First-principles data

ZnZr₆Sn [P6̄m2] by PET-OMAD-S (machine-learned potential) => shear modulus (Hill average) 37.33 GPa, Young's modulus (Hill average) 99.58 GPa, elastic constant C11 143.9 GPa, elastic constant C12 88.83 GPa, elastic constant C13 65.21 GPa, elastic constant C33 172.2 GPa
Sc3NiPt2 [P-3m1] by PET-OMAD-S (machine-learned potential) => shear modulus (Hill average) 44.01 GPa, Young's modulus (Hill average) 118.5 GPa, highest zone-centre vibration of the computed cell 247.5 cm⁻¹, energy of mixing from ScNi and ScPt in the Pm-3m structure -14.35 meV/atom, Poisson's ratio (Hill average) 0.346, longitudinal speed of sound in a polycrystal 4.392 km/s
Pb₄CdSTe₄ [R3m] by PET-OMat-S (machine-learned potential) => shear modulus (Hill average) 7.32 GPa, Young's modulus (Hill average) 20.64 GPa, elastic constant C11 49.52 GPa, elastic constant C12 37.76 GPa, elastic constant C13 29.27 GPa, elastic constant C33 50.46 GPa
Al2NP [P3m1] by DFT-PBEsol => shear modulus (Hill average) 53.81 GPa, Young's modulus (Hill average) 140.0 GPa, elastic constant C11 188.3 GPa, elastic constant C12 70.15 GPa, elastic constant C13 78.26 GPa, elastic constant C33 228.6 GPa